First-principles data

## HfGaAl2 (P4/mmm), (212) surface
r2SCAN results
work function: 4.19 eV

## BaAcCu4 (C2/m), (100) slab
r2SCAN results
work function: 2.75 eV

## D023 Pd3Tl, (112) slab
r2SCAN results
work function: 4.48 eV

## Ni2Tl2Ga (P-3m1), (0001) slab, treated as non-magnetic
r2SCAN results
work function: 4.19 eV